With r2SCAN+rVV10, we obtain for Pt3Bi5Te (space group P2/m) a Pt 5d electron count per atom (filled states) of 9.0, a centroid of the occupied Pt 5d PDOS (E_F = 0) of -3.77 eV, a Bi 6s electron count per atom (filled states) of 1.8, a centroid of the occupied Bi 6s PDOS (E_F = 0) of -11.19 eV, a Bi 6p electron count per atom (filled states) of 3.1 and a centroid of the occupied Bi 6p PDOS (E_F = 0) of -3.29 eV. With DFT (r2SCAN), we obtain for Ca2Pt4CuGe3 (space group P-4m2, No. 115) an unscreened plasma frequency of 4.39 eV, a v_F,rms of 5.05 ×10⁵ m/s, a figure of merit ρ_0λ of 13.8 ×10⁻¹⁶ Ω m², an ω_p,min of 3.32 eV, a Drude plasma energy (maximum over directions) of 4.84 eV and a ρ_0λ along the best axis of 10.7 ×10⁻¹⁶ Ω m². With DFT (r2SCAN), we obtain for TbPtP (space group P-6m2) a volume per atom of 19.1 Å^3/atom. With DFT (r2SCAN), we obtain for V4MoS8 (space group P6_3/mmc, No. 194) a formation energy per atom of -1.05 eV per atom. With DFT (r2SCAN), we obtain for MnFeZn4 (space group P4/mmm, No. 123) (remark: metallic, and in good metals electrons carry most of the heat) a ratio of bulk modulus to shear modulus of 2.55, a speed of longitudinal sound waves of 4.43 km s⁻¹, a transverse speed of sound of 2.25 km s⁻¹, an average sound velocity of 2.52 km s⁻¹, a θ_D of 315 K and a minimum phonon thermal conductivity of 0.87 W/m·K. Calculations on PtGeO4 (space group Cmmm, No. 65) with DFT (r2SCAN) yield a volume per atom of 10.1 Å^3/atom. With DFT (r2SCAN), we obtain for La2Pd3PtGa4 (space group P-4m2, No. 115) an interband imaginary permittivity ε″ at 0.5 eV of 98, an interband imaginary permittivity ε″ at 0.75 eV of 56, an interband imaginary permittivity ε″ at 1 eV of 35, an interband imaginary permittivity ε″ at 1.25 eV of 23, an interband imaginary permittivity ε″ at 1.5 eV of 17 and an interband imaginary permittivity ε″ at 2 eV of 14. Calculations on CrPaTaO6 (space group C2/c) with r2SCAN+U yield an effective mass of electrons of 9.10 m_e. Calculations on YRh2Al10 (space group Cmcm, No. 63) with DFT (r2SCAN) yield a 44 component of the elastic stiffness tensor in Voigt notation of 70.5 GPa, a 55 component of the elastic stiffness tensor in Voigt notation of 78.0 GPa and a 66 component of the elastic stiffness tensor in Voigt notation of 72.9 GPa. Calculations on BaPdF5 (space group P-1, No. 2) with DFT (r2SCAN) yield a VB1–VB2 splitting of 0.12 eV. Calculations on HfTiCu2Sn4 (space group P4mm, No. 99) with DFT (r2SCAN) yield a ρ × λ (worst axis) of 19.6 ×10⁻¹⁶ Ω m². Calculations on Ti5Fe3 (space group P4/mmm) with DFT (r2SCAN) yield an unscreened plasma frequency of 3.39 eV, a v_F,rms of 2.94 ×10⁵ m/s, a figure of merit ρ_0λ of 13.4 ×10⁻¹⁶ Ω m², an ω_p,min of 2.30 eV, a Drude plasma energy (maximum over directions) of 3.82 eV and a ρ_0λ along the best axis of 10.6 ×10⁻¹⁶ Ω m².